First-principles data

Q: What does r²SCAN give for the strontium protactinium fluoride SrPaF6 in Fm-3m?
A: The separation between the lowest conduction band and the next one of the same spin is 0.00 eV, the spin splitting between the conduction band edges is 0.03 eV, the effective hole mass for density of states calculations is 31 m₀ and the valence band effective density of states Nv at 300 K is 4.3e+21 cm^-3.

Q: What does r²SCAN give for LiEuF4 in I41/a?
A: The separation between the lowest conduction band and the next one of the same spin is 3.74 eV and the splitting between the top valence band and the next same-spin band is 0.00 eV.

Task: estimate the r²SCAN+U result for Na3FeF6 in P21/c.
Answer: separation between the lowest conduction band and the next one of the same spin 0.00 eV, mh 35 m₀, effective hole mass for density of states calculations 20 m₀, valence band effective density of states Nv at 300 K 2.3e+21 cm^-3 and splitting between the top valence band and the next same-spin band 0.00 eV

Q: What does r²SCAN give for GdHF10B2 in P2_1/m?
A: The separation between the lowest conduction band and the next one of the same spin is 0.01 eV, the mh is 7.0 m₀, the effective hole mass for density of states calculations is 9.7 m₀, the valence band effective density of states Nv at 300 K is 7.6e+20 cm^-3 and the splitting between the top valence band and the next same-spin band is 0.04 eV.

Q: What does r²SCAN give for the lithium plutonium fluoride LiPuF4 in I4_1/a?
A: The separation between the lowest conduction band and the next one of the same spin is 0.18 eV and the splitting between the top valence band and the next same-spin band is 0.21 eV.

Q: What does r²SCAN+U give for the lithium cerium neptunium fluoride Li2CeNpF8 in I-4?
A: The separation between the lowest conduction band and the next one of the same spin is 0.01 eV, the effective hole mass for density of states calculations is 40 m₀, the valence band effective density of states Nv at 300 K is 6.2e+21 cm^-3 and the splitting between the top valence band and the next same-spin band is 0.05 eV.

Q: What does r²SCAN+rVV10 give for GdHICl in P-3m1?
A: The separation between the lowest conduction band and the next one of the same spin is 0.00 eV, the mh is 1.8 m₀, the effective hole mass for density of states calculations is 4.7 m₀, the valence band effective density of states Nv at 300 K is 2.6e+20 cm^-3 and the splitting between the top valence band and the next same-spin band is 0.00 eV.

Task: estimate the r²SCAN+U result for BaFeF5 in C2/c.
Answer: separation between the lowest conduction band and the next one of the same spin 0.00 eV, mh 18 m₀, effective hole mass for density of states calculations 12 m₀, valence band effective density of states Nv at 300 K 1e+21 cm^-3 and splitting between the top valence band and the next same-spin band 0.00 eV

Q: What does r²SCAN+U give for cesium hexafluorouranate(V) (CsUF6) in R-3?
A: The separation between the lowest conduction band and the next one of the same spin is 0.00 eV, the spin splitting between the conduction band edges is 0.05 eV, the effective hole mass for density of states calculations is 35 m₀, the valence band effective density of states Nv at 300 K is 5.1e+21 cm^-3, the splitting between the top valence band and the next same-spin band is 2.22 eV and the energy separation between the spin-up and spin-down valence-band maxima is 2.16 eV.

Q: What does r²SCAN give for Gd2SiO7C in P-1?
A: The separation between the lowest conduction band and the next one of the same spin is 0.00 eV, the mh is 4.6 m₀, the effective hole mass for density of states calculations is 5.8 m₀, the valence band effective density of states Nv at 300 K is 3.5e+20 cm^-3 and the splitting between the top valence band and the next same-spin band is 0.17 eV.

Task: estimate the r²SCAN+U result for the lithium iron fluoride Li2FeF5 in C2/c.
Answer: separation between the lowest conduction band and the next one of the same spin 0.00 eV, mh 27 m₀, effective hole mass for density of states calculations 15 m₀, valence band effective density of states Nv at 300 K 1.5e+21 cm^-3 and splitting between the top valence band and the next same-spin band 0.00 eV

Task: estimate the r²SCAN result for GdSO4Cl in P2_1/c.
Answer: separation between the lowest conduction band and the next one of the same spin 0.00 eV, mh 2.4 m₀, effective hole mass for density of states calculations 4.0 m₀, valence band effective density of states Nv at 300 K 2e+20 cm^-3 and splitting between the top valence band and the next same-spin band 0.00 eV

Task: estimate the r²SCAN result for GdYP2O8 in I-4m2.
Answer: separation between the lowest conduction band and the next one of the same spin 0.00 eV, spin splitting between the conduction band edges 1.24 eV, mh 3.3 m₀, effective hole mass for density of states calculations 4.1 m₀, valence band effective density of states Nv at 300 K 2.1e+20 cm^-3 and splitting between the top valence band and the next same-spin band 0.01 eV

Task: estimate the r²SCAN result for the potassium gadolinium beryllium fluoride KGdBeF6 in P2_1/m.
Answer: separation between the lowest conduction band and the next one of the same spin 0.00 eV, spin splitting between the conduction band edges 1.35 eV, mh 13 m₀, effective hole mass for density of states calculations 7.5 m₀, valence band effective density of states Nv at 300 K 5.2e+20 cm^-3 and splitting between the top valence band and the next same-spin band 0.00 eV

Q: What does r²SCAN give for orthorhombic gadolinium pyrosilicate in Pnma?
A: The separation between the lowest conduction band and the next one of the same spin is 0.00 eV, the mh is 4.3 m₀, the effective hole mass for density of states calculations is 5.7 m₀, the valence band effective density of states Nv at 300 K is 3.5e+20 cm^-3 and the splitting between the top valence band and the next same-spin band is 0.00 eV.

Q: What does r²SCAN+rVV10 give for Ce2SeCl2F2 in R-3m?
A: The separation between the lowest conduction band and the next one of the same spin is 0.00 eV, the effective hole mass for density of states calculations is 23 m₀, the valence band effective density of states Nv at 300 K is 2.9e+21 cm^-3 and the splitting between the top valence band and the next same-spin band is 0.00 eV.

Q: What does r²SCAN give for cubic perovskite gadolinium aluminate?
A: The separation between the lowest conduction band and the next one of the same spin is 0.00 eV, the mh is 1.5 m₀, the effective hole mass for density of states calculations is 2.9 m₀, the valence band effective density of states Nv at 300 K is 1.3e+20 cm^-3 and the splitting between the top valence band and the next same-spin band is 0.00 eV.

Q: What does r²SCAN give for the lithium gadolinium chloride LiGdCl4 in I4_1/a?
A: The separation between the lowest conduction band and the next one of the same spin is 0.00 eV, the spin splitting between the conduction band edges is 1.27 eV, the mh is 3.1 m₀, the effective hole mass for density of states calculations is 6.0 m₀, the valence band effective density of states Nv at 300 K is 3.7e+20 cm^-3 and the splitting between the top valence band and the next same-spin band is 0.00 eV.

Task: estimate the r²SCAN+U result for the lithium strontium iron fluoride LiSrFeF6 in P2_1/c.
Answer: separation between the lowest conduction band and the next one of the same spin 0.00 eV, mh 29 m₀, effective hole mass for density of states calculations 18 m₀, valence band effective density of states Nv at 300 K 1.9e+21 cm^-3 and splitting between the top valence band and the next same-spin band 0.00 eV